Compound & Space group & Case & Method & Remark & Result \\
\hline
BiSnPt2(11-20) surface & P-6m2 & d_slab = 8.5 Å & hybrid DFT (HSE06) & doubtful & electronic density of states near the Fermi level (within about 0.2 eV) 0.450 states/eV per atom \\
IrNiMoHg & I4/mmm & - & PBEsol+DMFT & - & computed electronic band gap 0.00 eV \\
In6Ni4La(001) surface & I-42m & d_slab = 14.2 Å & hybrid DFT (HSE06) & doubtful: it includes the strain energy of another functional's geometry & specific surface energy 1.37 J/m^2 \\
Ruddlesden-Popper SnBa2O4 & - & - & HSE12 & - & computed direct gap Eg,dir 5.267 eV \\